Computed values

We ran B3LYP-D4/C-PCM on the second transition state in the aqueous cleavage of the Zr-N bond of ZrF3-NHZr(OH)3 (a cluster model of the oxidised surface of a nitride of Zr) by HCl (3 further explicit waters, etchant at 1 mol/L, its parts already together, a path on which the metal first binds the new group; at this point: Zr-N breaks) and found that its Zr-N distance (bond to the leaving group) is 3.491 Å and its magnitude of the imaginary frequency is 66 cm-1.
When Ti substituting for Rh at the Σ5 (310)[001] symmetric tilt grain boundary in CsCl-type RhAl (most stable site, one solute atom per 0.84 nm²) is calculated with r2SCAN, the shortest Ti-Al distance from the solute is 2.71 Å, the shortest Ti-Rh distance from the solute is 2.81 Å, the Hirshfeld magnetic moment of the Ti solute is 0.75 μB and the Voronoi volume of the Ti solute is 16.3 Å³.
We ran PBE0-D3(BJ)//ωB97X-D3(BJ) on MoCl4 + Si2H6 → MoHCl3 + SiH3SiH2Cl (gas-phase ligand exchange) (remark: not checked against measurements) and found that its activation enthalpy at 298 K (from separated reactants, triplet path) is 80.2 kJ/mol.
We ran r²SCAN+SOC + Boltzmann transport with a constant mean free path on Ba2MgIr4Ge4 (space group Cmcm) (r2SCAN structure, axes b < a < c) (remark: not checked against measurements) and found that its transverse orbital magnetoresistance Δρ/ρ (averaged over three axes, with field times mean free path at 100 T nm) is 3.7 %, its transverse orbital magnetoresistance Δρ/ρ (averaged over three axes, with field times mean free path at 1000 T nm) is 110 %, its longitudinal orbital magnetoresistance Δρ/ρ (averaged over three axes, with field times mean free path at 100 T nm) is 1.2 % and its longitudinal orbital magnetoresistance Δρ/ρ (averaged over three axes, with field times mean free path at 1000 T nm) is 19 %.
We ran HISS on N on O's site in amorphous InGaZnO4 (at an O site originally bonded to Ga at 1.89 Å, Ga at 1.89 Å, In at 2.20 Å, Fermi level at the conduction band minimum, against ½N2 and ½O2) (remark: a learned potential made the glass; not checked against measurements, and a related check on crystals missed; a single hole may be bound too weakly; one site in one model) and found that its formation energy (charge 0) is 4.42 eV.
When B in place of one Al atom 2.3 Å below the Al-terminated θ-CuAl2(001) surface (B relaxes off the site) is calculated with r²SCAN+rVV10 on rescaled rev-vdW-DF2 geometries (remark: the same calculation in rev-vdW-DF2 missed its lab check on pure metals; metastable, as a structure with a displaced host atom lies lower), the substitution energy (B taken from gaseous BH3 minus 3/2 H2, Al returned to solid Al) is 1.06 eV.
We ran RPBE on Cu-vacancy-assisted migration of Cu-site Ta in Cu (path: the lowest for long-range travel) (remark: a rival form or path lies close; the same calculation in PBEsol missed its lab check) and found that its lowest principal value of the saddle's elastic dipole less the ground state's orientation average (positive if it expands the crystal) is -5.6 eV, its middle principal value of the saddle's elastic dipole less the ground state's orientation average (positive if it expands the crystal) is 0.0 eV and its highest principal value of the saddle's elastic dipole less the ground state's orientation average (positive if it expands the crystal) is 4.3 eV.
We ran DD-PBE0 on HSE06 geometries on C at the O position in ferroelectric orthorhombic HfO2 (charge +1, spin 1/2, on the O site with 4 Hf at a mean 2.18 Å, about C1 symmetry, nucleus: Hf with 6 O at 2.02 to 2.35 Å and 1 C at 2.51 Å, 2.51 Å from the atom with the most spin) (remark: the electron may be partly the host's own; the isotropic part lacks core polarization) and found that its isotropic ¹⁷⁷Hf hyperfine coupling a is 28.4 MHz and its axial ¹⁷⁷Hf hyperfine coupling b (A∥ = a + 2b) is 6.96 MHz.
We ran RPBE on r²SCAN geometries on substitutional copper on an tantalum site in a-Ta4N5 (averaged over sites) (remark: not checked against measurements; a learned potential made the glass; some hops differ from the host atom's; only 1 site gave a value; sites were chosen for an easy hop of the host's atom) and found that its activation energy of the vacancy hop relative to Ta's own (barrier difference less binding) is -0.11 eV.
When a Mo interstitial defect in Si (charge +1, spin 1/2, about C3v symmetry, nucleus: Si with 4 Si at 2.34 to 2.46 Å and 1 Mo at 2.44 Å, 2.44 Å from the atom with the most spin, mean of 3 alike) is calculated with HSE06 (remark: sensitive to the k-mesh; the isotropic part lacks core polarization), the principal ²⁹Si hyperfine value (smallest in size) is 7.18 MHz, the principal ²⁹Si hyperfine value (middle in size) is 11.8 MHz and the principal ²⁹Si hyperfine value (largest in size) is 11.8 MHz.
We ran r²SCAN+rVV10 on TiO2:Al (rutile, 2 Al_Ti + 1 V_O in 8 f.u.) (epitaxial (001) film at a biaxial strain of -1%, most stable of the arrangements tested, Cm phase) (remark: not checked against measurements) and found that its effective coordination number of Ti is 5.4, its largest displacement of Ti from its ideal site is 0.43 Å and its largest displacement of O from its ideal site is 0.28 Å.
When an O atom (bonded to 2 Ga at 1.86 to 1.98 Å and 1 In at 2.22 Å; 2.5 Å from the defect's centre; 2.4 Å into the amorphous InGa3Zn2O8 from the interface) at an O vacancy (charge +2; 2.5 Å into the amorphous InGa3Zn2O8 from the interface) in a stack of a-HfO2 on a-InGa3Zn2O8 is calculated with r²SCAN ΔSCF on HSE06 geometries (remark: atoms' shifts narrowly missed their lab check; one small model of the interface; includes a wider rearrangement of the stack), the core-level O 1s binding-energy shift (relative to the same atom without the defect) is 0.54 eV.
When a Ru atom (in O4Ru; bonded to 4 O) of reacted RuO4 (turned into CH3O4Ru (with CH3 from the slab, on Si)) on α-cristobalite SiO2(101) slab terminated by 2.4 Me3SiO and 2.4 OH groups per nm² of surface (adsorbate coverage of 0.61 per nm²) is calculated with PBEsol ΔSCF on r²SCAN+rVV10 geometries (remark: its lab check passed, but had no case like this; one of several forms of this termination; its calibration, in a metal, may not carry over; other products may be lower; less sure, as electrons probably drifted into a level that the hole pulls down; functionals disagree widely; less sure for a transition metal in a compound), the core-level Ru 3d5/2 binding energy (from the vacuum level of the adsorbate-free surface, calibrated to one measured line) is 290.30 eV.
We ran rev-vdW-DF2 on CO(a) → C(a) + O(a) over the Ni/Si-terminated NiSi(111) facet and found that its C-O distance in the transition state (breaking bond) is 2.00 Å, its magnitude of the transition state's imaginary frequency (rigid slab) is 298 cm-1, its net Bader charge on the adsorbate in the transition state is -2.71 e and its zero-point correction to the forward barrier is -0.04 eV.
We ran HSE06 on a vacancy of Ga in zinc-blende GaAs (space group F-43m) (net spin 3 μB at charge 0 and 2 μB at charge -1) (remark: the spin is unsure; such barriers missed their lab check, and real ones can be far lower) and found that its Marcus capture barrier (electron capture at charge 0) is 0.90 eV and its Marcus capture barrier (hole capture at charge -1) is 0.00 eV.
We ran DD-r²SCAN on Mn at the La position in hexagonal La2O3 (space group P-3m1) (net magnetization 4 μB (q = 0), 5 μB (q = -1)) (remark: the host also self-traps holes; such values missed their lab check) and found that its vertical emission energy if radiative (hole capture at charge -1) is 0.72 eV and its vertical photoionization energy (hole release from charge 0) is 5.17 eV.